First-principles data

Q: What does PBE give for HfZr4Ti3Si8 [Pm] (-0.75% biaxial strain in the (001) plane)?
A: The maximum first-shell Ti–neighbour separation r_max is 2.834 Å and the ε_⊥ (normal to the (001) plane) is 0.395 %.

Task: estimate the PBE result for HfTiO4 [Pmn21] (at 4 GPa).
Answer: maximum first-shell Ti–neighbour separation r_max 2.018 Å and relative volume change -1.832 %

Q: What does PBEsol give for Ba3ZrTi2O9 [Pmm2] (-2.4% uniaxial strain along [010])?
A: The maximum first-shell Ti–neighbour separation r_max is 2.044 Å and the average strain perpendicular to the loading direction is 0.812 %.

Task: estimate the r2SCAN result for CN₇Ti₈ [Cmmm] (biaxially strained by +1% in the (001) plane).
Answer: maximum first-shell Ti–neighbour separation r_max 2.171 Å and ε_⊥ (normal to the (001) plane) -0.417 %

Q: What does PBE give for MoTi [Cmmm] (biaxially strained by -0.5% in the (001) plane)?
A: The maximum first-shell Ti–neighbour separation r_max is 3.172 Å and the ε_⊥ (normal to the (001) plane) is 0.531 %.

Q: What does PBEsol give for HfTi2NiSi4 [Pm] (at 5 GPa)?
A: The maximum first-shell Ti–neighbour separation r_max is 2.810 Å and the relative volume change is -3.840 %.

Q: What does PBEsol give for CaO₆SrTi₂ [Cmcm] (biaxially strained by -2.25% in the (010) plane)?
A: The maximum first-shell Ti–neighbour separation r_max is 1.972 Å and the ε_⊥ (normal to the (010) plane) is 2.057 %.

Task: estimate the PBEsol result for Ti₂W₅ [Fmmm] (ε_[100] = -1%, uniaxial).
Answer: maximum first-shell Ti–neighbour separation r_max 2.735 Å and average strain perpendicular to the loading direction 0.306 %

Task: estimate the PBEsol result for TiO2-II [Pbcn] (-1.5% uniaxial strain along [001]).
Answer: maximum first-shell Ti–neighbour separation r_max 2.096 Å and average strain perpendicular to the loading direction 0.506 %

Task: estimate the PBEsol result for SrPbHfTiO6 [Pmmm] (+3% biaxial strain in the (001) plane).
Answer: maximum first-shell Ti–neighbour separation r_max 2.076 Å and ε_⊥ (normal to the (001) plane) -2.115 %

Task: estimate the PBE result for TiTaSiGe [Pmmm] (+2% biaxial strain in the (001) plane).
Answer: maximum first-shell Ti–neighbour separation r_max 2.589 Å and ε_⊥ (normal to the (001) plane) -1.861 %

Q: What does PBEsol give for zirconium titanate (ZrTiO₄) [Cmmm] (biaxially strained by +1% in the (001) plane)?
A: The maximum first-shell Ti–neighbour separation r_max is 1.992 Å and the ε_⊥ (normal to the (001) plane) is -0.647 %.

Q: What does PBEsol give for W2Ti2Si3Ge [Pmm2]?
A: The maximum first-shell Ti–neighbour separation r_max is 3.040 Å.

Task: estimate the PBEsol result for strontium titanate (SrTiO₃) [Imma] (ε_[100] = -1%, uniaxial).
Answer: maximum first-shell Ti–neighbour separation r_max 1.958 Å and average strain perpendicular to the loading direction 0.234 %

Task: estimate the PBEsol result for Ba₂O₉SrTi₃ [Cmmm].
Answer: maximum first-shell Ti–neighbour separation r_max 1.997 Å

Task: estimate the LDA result for AgInTi₂ [P4mm] (uniaxial ε_[100] = +2%, ε_⊥ = 0) (remark: doubtful).
Answer: maximum first-shell Ti–neighbour separation r_max 3.349 Å

Task: estimate the PBEsol result for HfN₆Ti₂Zr₃ [Cm] (biaxially strained by +0.5% in the (001) plane).
Answer: maximum first-shell Ti–neighbour separation r_max 2.246 Å and ε_⊥ (normal to the (001) plane) -0.319 %

Q: What does PBEsol give for NbO₄Ti [Cmmm]?
A: The maximum first-shell Ti–neighbour separation r_max is 1.987 Å.

Q: What does PBE give for O₄TaTi [Cmmm] (ε_[010] = -3%, uniaxial)?
A: The maximum first-shell Ti–neighbour separation r_max is 2.028 Å and the average strain perpendicular to the loading direction is 0.619 %.

Task: estimate the PBEsol result for HfO₆Pb₂Ti [Pmm2] (ε_[010] = -2%, uniaxial).
Answer: maximum first-shell Ti–neighbour separation r_max 2.040 Å and average strain perpendicular to the loading direction 0.761 %

Q: What does PBEsol give for HfO₈Ti₂W [Pmm2] (biaxially strained by -1.5% in the (001) plane)?
A: The maximum first-shell Ti–neighbour separation r_max is 2.009 Å and the ε_⊥ (normal to the (001) plane) is 2.559 %.

Task: estimate the PBEsol result for Ge₂HfTi [Pmma] (ε_[001] = -2.4%, uniaxial).
Answer: maximum first-shell Ti–neighbour separation r_max 3.045 Å and average strain perpendicular to the loading direction 0.631 %

Task: estimate the PBE result for TiW [Cmmm] (ε_[001] = +2.4%, uniaxial).
Answer: maximum first-shell Ti–neighbour separation r_max 2.784 Å and average strain perpendicular to the loading direction -0.702 %

Q: What does PBE give for HfZr2TiN4 [Pmm2]?
A: The maximum first-shell Ti–neighbour separation r_max is 2.217 Å.